Simulation summary

| crystal | system | theory | remark | result |
|---|---|---|---|---|
| the gas-phase oxidative addition Ru(tmm)(CO)2 + SiH2Cl2 → RuH(SiHCl2)(tmm)(CO)2 | tmm: trimethylenemethane | r²SCAN-D4//ωB97X-D3(BJ) | the same calculation in ωB97M-V missed its lab check on transition metals' reaction enthalpies; a species has a lower, rearranged form; the bond is only partly broken in the product | ΔHr(T = 298 K) -126.8 kJ/mol |
| gas-phase reaction Al(NMe2)3 + H2S → Al(NMe2)2(SH) + HNMe2 | - | PBE0-D3(BJ) | not checked against measurements | 298 K reaction enthalpy -32.8 kJ/mol; entropy change of the reaction at 298 K and 1 bar 38 J/(mol K) |
| gas-phase reaction RuCp2 + SiH(NH2)3 → RuHCp + Si(NH2)3(cyclo[CHCHCHCHCH]) | second reactant: a molecular model of a hydride on nitride; surface modeled: silicon nitride | ωB97M-V//ωB97X-D3(BJ) | not checked against measurements | ΔHr(T = 298 K) 339.0 kJ/mol; free enthalpy of reaction ΔrG at 100 °C and 1 bar 317.1 kJ/mol; free enthalpy of reaction ΔrG at 200 °C and 1 bar 311.6 kJ/mol; free enthalpy of reaction ΔrG at 300 °C and 1 bar 306.2 kJ/mol; free enthalpy of reaction ΔrG at 400 °C and 1 bar 300.8 kJ/mol |
| vapor-phase conversion of InF3 and AlH(CH3)2 into InHF2 and Al(CH3)2F by exchange of ligands | - | r²SCAN-D4//ωB97X-D3(BJ) | not checked against measurements | ΔHr(T = 298 K) -181.7 kJ/mol |
| gas-phase reaction ZnBr2 + H2S → ZnBr(SH) + HBr | - | r²SCAN-D4//PBE0-D3(BJ) | not checked against measurements | 298 K reaction enthalpy 43.8 kJ/mol |
| reaction of SiHCl3 with Si2H6 to form SiH3SiCl3 and SiH4 in the gas phase | - | PW6B95-D3(BJ)//ωB97X-D3(BJ) | not checked against measurements | ΔHr(T = 298 K) -3.6 kJ/mol |
| gas-phase proton-transfer reaction Ni(CH2CHCH2)2 + CH3OH → Ni(CH2CHCH2)(CH3O) + CH3CHCH2 | - | r²SCAN-D4//ωB97X-D3(BJ) | the same calculation in ωB97M-V missed its lab check on transition metals' reaction enthalpies | ΔHr(T = 298 K) 65.5 kJ/mol |
| gas-phase proton-transfer reaction Hf(CH3O)4 + HCl → Hf(CH3O)3Cl + CH3OH | - | PW6B95-D3(BJ)//ωB97X-D3(BJ) | the same calculation in ωB97M-V missed its lab check on transition metals' reaction enthalpies | ΔHr(T = 298 K) -37.2 kJ/mol |
| vapor-phase conversion of WF6 and SiH2Cl2 into WClF5 and SiH2ClF by exchange of ligands | - | r²SCAN-D4//ωB97X-D3(BJ) | not checked against measurements | ΔHr(T = 298 K) -6.6 kJ/mol |
| the gas-phase reaction SiCl3N(CH3)2 → SiCl3N(CH2)(CH3) + H | - | r²SCAN-D4//PBE0-D3(BJ) | not checked against measurements | ΔHr(T = 298 K) 371.7 kJ/mol |
| gas-phase reaction GeH3(OH) → GeH2 + H2O | - | PBE0-D3(BJ) | not checked against measurements | 298 K reaction enthalpy 167.8 kJ/mol; entropy change of the reaction at 298 K and 1 bar 137 J/(mol K) |
| the gas-phase reaction Al(CH3CH(CH2)CH3)2(N(CH3)2) → Al(CH3CH(CH2)CH3)2 + N(CH3)2 | - | ωB97M(2)//PBE0-D3(BJ) | not checked against measurements | ΔHr(T = 298 K) 404.6 kJ/mol |
| gas-phase reaction SiH3CH3 → SiH2CH3 + H | - | ωB97M(2)//PBE0-D3(BJ) | not checked against measurements | ΔHr(T = 298 K) 389.9 kJ/mol |
| gas-phase reaction Al(N(CH3)2)2F → AlH(N(CH3)2)F + CH3NCH2 | - | optB88-vdW//PBE0-D3(BJ) | not checked against measurements | ΔHr(T = 298 K) 150.8 kJ/mol |
| gas-phase reaction Zr(OEt)4 + HF → ZrF(OEt)3 + EtOH | - | CCSD(T)//PBE0-D3(BJ) | not checked against measurements | 298 K reaction enthalpy -39.4 kJ/mol |
| vapor-phase conversion of AlF3 and AlI3 into AlF2I and AlFI2 by exchange of ligands | - | ωB97M-V//ωB97X-D3(BJ) | not checked against measurements | ΔHr(T = 298 K) 0.8 kJ/mol; free enthalpy of reaction ΔrG at 100 °C and 1 bar -8.4 kJ/mol; free enthalpy of reaction ΔrG at 200 °C and 1 bar -11.3 kJ/mol; free enthalpy of reaction ΔrG at 300 °C and 1 bar -14.3 kJ/mol; free enthalpy of reaction ΔrG at 400 °C and 1 bar -17.3 kJ/mol |
| gas-phase proton-transfer reaction SiHCl3 + HCOOH → SiHCl2OCHO + HCl | - | PBE0-D3(BJ)//ωB97X-D3(BJ) | - | ΔHr(T = 298 K) 10.2 kJ/mol |
| the gas-phase reaction RuOF3 → RuOF2 + F | - | rev-vdW-DF2//PBE0-D3(BJ) | not checked against measurements; a ground state's spin is unsure | ΔHr(T = 298 K) 346.4 kJ/mol |
| vapor-phase conversion of MoCl5 and AlI3 into MoCl4I and AlClI2 by exchange of ligands | - | PBE0-D3(BJ)//ωB97X-D3(BJ) | not checked against measurements | ΔHr(T = 298 K) -20.4 kJ/mol |
| the gas-phase reaction ZrCpCl3 → ZrCl3 + Cp | - | rev-vdW-DF2//PBE0-D3(BJ) | not checked against measurements | ΔHr(T = 298 K) 403.4 kJ/mol |
| gas-phase reaction B(OiPr)3 + H2O → B(OH)(OiPr)2 + iPrOH | - | ωB97M-V//PBE0-D3(BJ) | not checked against measurements | 298 K reaction enthalpy 8.3 kJ/mol; Gibbs free energy change of the reaction at 298 K and 1 bar -5 kJ/mol; Gibbs free energy change of the reaction at 500 K and 1 bar -16 kJ/mol; Gibbs free energy change of the reaction at 700 K and 1 bar -27 kJ/mol |
| gas-phase reaction Al(CH2CHCH2)(CH3)2 → Al(CH2CHCH2)(CH3) + CH3 | - | RPBE//PBE0-D3(BJ) | not checked against measurements | ΔHr(T = 298 K) 285.8 kJ/mol |
| vapor-phase conversion of TaCl5 and Zn(C2H5)2 into Ta(C2H5)Cl4 and Zn(C2H5)Cl by exchange of ligands | - | PW6B95-D3(BJ)//ωB97X-D3(BJ) | not checked against measurements | ΔHr(T = 298 K) -43.0 kJ/mol |
| gas-phase reaction CO2 → CO + O | - | CCSD(T)//PBE0-D3(BJ) | not checked against measurements | ΔHr(T = 298 K) 519.0 kJ/mol |